Computed values

TaNb5InSb (space group No. 25) | phonons alone in r2SCAN, at 300 K | electronic mean free path ℓ at T = 300 K calculated with r²SCAN 1.0 nm
Sc2O (space group No. 141) | phonons alone in r2SCAN, at 300 K | electronic mean free path ℓ at T = 300 K calculated with r²SCAN 5.2 nm